Crystal; Case; Method; Remark; Core-level N 1s binding-energy shift (relative to N bonded to 2 C and Si in gaseous SiH3(NMe2)) [eV]
α-cristobalite SiO₂(101) surface with 4.9 single silanol groups per nm²; "N atom (in a molecule with no bond to the surface; bonded to 2 C and Si; accepting an H bond from O) of intact adsorbed SiH3(NMe2), adsorbed at an areal density of 0.61/nm²"; PBEsol ΔSCF on r²SCAN+rVV10 geometries; not checked against measurements; 0.41